Formula	Symmetry	System	Functional	Remark	Result
layered hexagonal AlN alloyed with Mg and Mo (6.25% and 2.08% of the cation sublattice, respectively), flat layers imposed	-	unstressed, disorder represented by a single Al<sub>44</sub>Mg<sub>3</sub>MoN<sub>48</sub> quasirandom cell	DFT (LDA)	not checked against measurements	energy relative to the wurtzite phase 133.9 meV per formula unit
monoclinic HfO2	P21/c	Mg on Hf's site next to S on O's site, charge -2, on the O site with 3 Hf at 2.04 to 2.14 Å, atom: Hf with 6 O at 2.04 to 2.27 Å and 1 S at 2.49 Å, 2.5 Å from the defect	PBEsol ΔSCF on r2SCAN geometries	such values missed their lab check, which had only other elements; the frozen core may make Hf's shifts 10 to 20% too large	Hf 4f core-level binding energy shift from the defect-free crystal -0.62 eV
adsorbate-free In<sub>2</sub>O<sub>3</sub>(111) in the bixbyite structure	-	Cl atom (bonded to 2 In of the surface) of reacted HCl (split into Cl (on In) and H (on O)), adsorbate coverage of 0.56 per nm²	HSE06 ΔSCF on r2SCAN+rVV10 geometries	its lab check passed, but had no case like this; other products may be lower	Cl 2p3/2 binding energy (referenced to the vacuum level of the adsorbate-free surface, calibrated to one measured line) 203.52 eV
HfO<sub>2</sub> (polar orthorhombic, No. 29) doped with Sr and W on 3.12% and 3.12% of the cation sites respectively	-	σ = 0, Hf<sub>30</sub>SrWO<sub>64</sub> SQS (one configuration), monodomain, direction 1 = longest axis, direction 3 = +P defined from the fluorite structure	DFT-PBEsol	not checked against measurements	C<sub>44</sub> 86 GPa; C<sub>55</sub> 85 GPa; C<sub>66</sub> 125 GPa
amorphous ZrF4	-	reaction Zr* + 4 F* + 4 SiI4(g) → Zr vacancy + ZrI4(g) + 4 SiFI3(g) at a top Zr atom (originally bonded to 6 F), 1.39 nm² cell	r2SCAN+rVV10	this method missed its lab check on which materials etch; one site of one small amorphous model	overall reaction energy per removed atom 1.83 eV
fluorinated β-Ga<sub>2</sub>O<sub>3</sub>(010) with 11.6 F/nm²	-	ligand transfer F* + Htfac → tfac* + HF (tfac = trifluoroacetylacetonate), which hands tfac to a top Ga atom (originally bonded to 3 F and 2 O), A = 1.37 nm² per surface cell	ωB97M-V//r2SCAN+rVV10	not checked against measurements; the surface is metastable, as it has a lower form	E<sub>ads</sub> before reaction (negative = bound) -1.80 eV; ΔE<sub>rxn</sub> (separated reactants → separated products) -0.78 eV; reaction energy with the surface in its lowest-energy configuration found, separated reactants to separated products -0.93 eV
HfB2	P6/mmm	AlB2-type structure, in shear on (0001) along [2-1-10], other stresses relaxed	DFT-r2SCAN	this method missed its lab check	ideal shear strength (first maximum of the true stress) 44.3 GPa; normalized ideal shear strength τ<sub>max</sub>/G 0.163
the reaction Sc(MeCp)2* + H* → Sc(MeCp)* + MeCpH* on Sc/Si-terminated ScSi(010) (axes c < a < b)	-	MeCpH: 1-methylcyclopentadiene	harmonic transition-state theory on rev-vdW-DF2	this method missed its lab check on barriers; the saddle is only one stage's, and another may be higher; DFT didn't follow the whole path	log10 of the forward rate constant in s⁻¹ at 200 °C, per site at unit coverages -10.9; log10 of the forward rate constant in s⁻¹ at 300 °C, per site at unit coverages -6.6; log10 of the forward rate constant in s⁻¹ at 400 °C, per site at unit coverages -3.6; log10 of the reverse rate constant in s⁻¹ at 300 °C, per site at unit coverages 10.3